Computed values

Task: estimate the DFT (r2SCAN) result for MnPd7Ge2 (#139).
Answer: magnetic moment 0.0 μB/atom

Task: estimate the DFT (r2SCAN) result for MoMn5 (#216).
Answer: magnetic moment 0.0 μB/atom

Task: estimate the DFT (r2SCAN) result for NiPd4Pt4 (I4/mmm).
Answer: magnetic moment 0.5 μB/atom

Q: What does DFT (r2SCAN) give for VFe2Pt8 (#12)?
A: The magnetic moment is 0.6 μB/atom.

Q: What does DFT (r2SCAN) give for La4Mg3Fe (#123)?
A: The magnetic moment is 0.0 μB/atom.

Task: estimate the DFT (r2SCAN) result for Na3RuO5 (#152).
Answer: magnetic moment 0.0 μB/atom

Q: What does DFT (r2SCAN) give for ordered Hf0.5Ti0.5Fe2 (#216)?
A: The magnetic moment is 1.2 μB/atom.

Task: estimate the DFT (r2SCAN) result for TiNb3Fe8 (R3m).
Answer: magnetic moment 1.4 μB/atom

Task: estimate the DFT (r2SCAN) result for Na4Mn3NbS8 (#166).
Answer: magnetic moment 0.9 μB/atom

Q: What does DFT (r2SCAN) give for PuIr3B2 (P6/mmm)?
A: The magnetic moment is 0.0 μB/atom.

Q: What does r²SCAN+U give for Mn2Sn3O8 (#12)?
A: The magnetic moment is 0.0 μB/atom.

Q: What does DFT (r2SCAN) give for VFe2Ni5 (#42)?
A: The magnetic moment is 0.8 μB/atom.

Task: estimate the DFT (r2SCAN) result for La4SnCSb (#63).
Answer: magnetic moment 0.1 μB/atom

Task: estimate the r²SCAN+U result for Na2TiCl4 (#55).
Answer: magnetic moment 0.0 μB/atom

Q: What does DFT (r2SCAN) give for Ag2AlGeS4 (#82)?
A: The magnetic moment is 0.0 μB/atom.

Q: What does r²SCAN+U give for Zn2Co3O8 (P63mc)?
A: The magnetic moment is 0.0 μB/atom.

Q: What does DFT (r2SCAN) give for ZrFeRh4Zn2 (P4/mmm)?
A: The magnetic moment is 0.5 μB/atom.

Task: estimate the r²SCAN+U+rVV10 result for K3Cu2Cl6 (#71).
Answer: magnetic moment 0.0 μB/atom

Q: What does r²SCAN+U+rVV10 give for Ca3Cu2O4Br2 (#139)?
A: The magnetic moment is 0.0 μB/atom.

Task: estimate the r²SCAN+U result for Na3Ni2OsO6 (#12).
Answer: magnetic moment 0.0 μB/atom

Q: What does DFT (r2SCAN) give for NiRh5Pt6 (#71)?
A: The magnetic moment is 0.5 μB/atom.

Q: What does DFT (r2SCAN) give for Y4MgRh (#216)?
A: The magnetic moment is 0.1 μB/atom.

Task: estimate the DFT (r2SCAN) result for Gd2RhGa4Ge2 (I4/mmm).
Answer: magnetic moment 0.0 μB/atom

Q: What does r²SCAN+U give for NH4NiGa2(PO4)3·2H2O (#15)?
A: The magnetic moment is 0.1 μB/atom.